rorisite (CaFCl) (P4/nmm), -1.5% biaxial strain in the (001) plane by PBEsol -> strain normal to the (001) plane 2.158 %
Hf2Ge (I4/mcm), +0.75% equibiaxial strain in (001) by PBEsol -> strain normal to the (001) plane -0.437 %